First-principles data

La2RbC6O6N6Cl [P6_3/m, hexagonal]; r²SCAN; electron mass (in the ab plane): 30 m_e
rubidium yttrium gallium bromide Rb2YGaBr6 [P2_1/c, monoclinic]; r2SCAN+rVV10; electron mass (along b): 0.59 m_e; electron mass (at 2° from a): 0.99 m_e; electron mass (at 2° from the normal to the ab plane): 2.5 m_e
Sr2YCoO6 [I4/mmm]; r2SCAN+U; electron mass (in the ab plane): 17 m_e
K4CuAgSb2 [C2/m]; r2SCAN+rVV10; electron mass (at 2° from c): 0.21 m_e; electron mass (along b): 0.78 m_e; electron mass (at 2° from the normal to the bc plane): 0.93 m_e